Q: What does DFT-r2SCAN give for a (010) slab of Al2 As1 In1 Sb2 in Cm (8.7 Å film)?
A: The surface energy is 0.6 J/m^2.

Q: What does rigid-ion Morse (force field) give for the (010) surface of TiSiO4 in Cmmm (6.4 Å film)?
A: The surface energy is 1.5 J/m^2.

Task: estimate the DFT-PBE result for a (111) slab of bcc thallium metal (5.7 Å film) (remark: doubtful).
Answer: surface energy 0.3 J/m^2
Experimentally, Tl (phase not stated) has a mean surface energy of 0.562 J/m² (545 K, in vacuum or argon).

Task: estimate the RPBE result for a (001) slab of Ti2N (dititanium nitride) in I4_1/amd (4.4 Å film) (remark: doubtful: it includes the strain energy of another functional's geometry).
Answer: surface energy 1.4 J/m^2

Task: estimate the DFT-PBE result for the (001) surface of B20 RuGe in P213 (7.2 Å film) (remark: doubtful: it includes the strain energy of another functional's geometry).
Answer: surface energy 1.6 J/m^2

Q: What does r2SCAN+D3(BJ)-ATM give for a (010) slab of In1 N2 Sc1 in Cm (8.9 Å film) (remark: doubtful: it includes the strain energy of another functional's geometry)?
A: The surface energy is 1.8 J/m^2.

Task: estimate the DFT-PBEsol result for the (010) surface of ScNb2VB4 in Amm2 (8.3 Å film) (remark: doubtful: it includes the strain energy of another functional's geometry).
Answer: surface energy 3.4 J/m^2

Q: What does DFT-r2SCAN give for a (100) slab of Al1 As4 Ga4 P1 in Imm2 (6.0 Å film)?
A: The surface energy is 0.8 J/m^2.

Task: estimate the DFT-PBEsol result for the (11-20) surface of NiPt in R-3m (8.0 Å film) (remark: doubtful: it includes the strain energy of another functional's geometry).
Answer: surface energy 2.7 J/m^2

Task: estimate the PET-MAD-S 1.6 (machine-learned potential) result for a (110) slab of C4 Nb2 Ta1 Ti1 in P4mm (8.8 Å film).
Answer: surface energy 1.6 J/m^2

Task: estimate the SevenNet-l3i5 (machine-learned potential) result for a (110) slab of full-Heusler Co2MnSi (3.9 Å film).
Answer: surface energy 1.9 J/m^2

Q: What does DFT (LDA) give for a (111) slab of Li1 Pd3 in Pm-3m (6.7 Å film) (remark: doubtful: it includes the strain energy of another functional's geometry)?
A: The surface energy is 1.6 J/m^2.

Q: What does DFT (LDA) give for a (100) slab of Ge1 O4 Ti1 in Cmmm (9.7 Å film) (remark: doubtful: it includes the strain energy of another functional's geometry)?
A: The surface energy is 0.9 J/m^2.

Task: estimate the DFT-PBEsol result for the (111) surface of NiCu2 in Fm-3m (15.9 Å film) (remark: doubtful: it includes the strain energy of another functional's geometry).
Answer: surface energy 1.2 J/m^2

Q: What does DFT-PBE give for a (001) slab of Bi1 Zn1 in Pbca (8.5 Å film)?
A: The surface energy is 0.1 J/m^2.

Task: estimate the DFT-PBEsol result for the (101) surface of Bi2O2S in I4/mmm (7.3 Å film).
Answer: surface energy 0.4 J/m^2

Task: estimate the DFT-PBE result for a (100) slab of As1 B3 N2 in Imm2 (8.6 Å film).
Answer: surface energy 0.1 J/m^2

Q: What does DFT-PBE give for the (0001) surface of WPb2 in P6222 (10.1 Å film)?
A: The surface energy is 0.5 J/m^2.

Q: What does EAM (force field) give for the (100) surface of Al2Cu in C2/m (4.0 Å film)?
A: The surface energy is 1.4 J/m^2.

Task: estimate the r2SCAN+rVV10 result for a (010) slab of C3 Hf2 Ti1 in Cmmm (13.5 Å film) (remark: doubtful: it includes the strain energy of another functional's geometry).
Answer: surface energy 2.1 J/m^2

Task: estimate the DFT-PBEsol result for a (010) slab of As1 In3 P1 Sb1 in Imm2 (6.5 Å film).
Answer: surface energy 0.6 J/m^2

Q: What does MACE-MPA-0+D3(BJ) (machine-learned potential) give for the (11-20) surface of InAl2NP2 in P3m1 (3.7 Å film)?
A: The surface energy is 0.6 J/m^2.

Q: What does PBE+D3 give for a (10-10) slab of cinnabar-type cadmium telluride (5.2 Å film) (remark: doubtful: it includes the strain energy of another functional's geometry)?
A: The surface energy is 0.5 J/m^2.

Task: estimate the DFT-PBEsol result for a (0001) slab of Ag3 Au1 in P6_3/mmc (11.8 Å film).
Answer: surface energy 1.0 J/m^2

Q: What does DFT-r2SCAN give for a (100) slab of Al5 As6 Ga1 in C2/m (20.0 Å film) (remark: doubtful: it includes the strain energy of another functional's geometry)?
A: The surface energy is 0.6 J/m^2.

Task: estimate the SevenNet-0 (machine-learned potential) result for a (100) slab of Al1 Ga1 P2 in P-4m2 (17.5 Å film).
Answer: surface energy 0.8 J/m^2

Task: estimate the DFT-PBE result for a (0001) slab of NbC (niobium(IV) carbide) in P6_3/mmc (8.9 Å film).
Answer: surface energy 1.7 J/m^2
Experimentally, NbC (Fm-3m) has a mean surface energy of 2.35 J/m².

Task: estimate the DFT (LDA) result for a (11-20) slab of Al1 Ga1 N2 in P3m1 (9.4 Å film) (remark: doubtful: it includes the strain energy of another functional's geometry).
Answer: surface energy 2.3 J/m^2

Task: estimate the DFT-PBEsol result for a (001) slab of B1 zirconium mononitride (4.6 Å film) (remark: doubtful: it includes the strain energy of another functional's geometry).
Answer: surface energy 1.7 J/m^2

Task: estimate the DFT (LDA) result for a (100) slab of bronze-phase titania (11.6 Å film).
Answer: surface energy 1.0 J/m^2
When TiO2 (rutile, P42/mnm) is measured, the mean surface energy is 2.2 J/m² (surface enthalpy).

Q: What does PBE+D3(BJ) give for a (11-20) slab of Mg1 O2 Zn1 in R3m (8.1 Å film) (remark: doubtful: it includes the strain energy of another functional's geometry)?
A: The surface energy is 1.5 J/m^2.

Task: estimate the PET-OMat-S (machine-learned potential) result for a (10-10) slab of Cd1 Sn2 Te3 in P-3m1 (15.5 Å film).
Answer: surface energy 0.2 J/m^2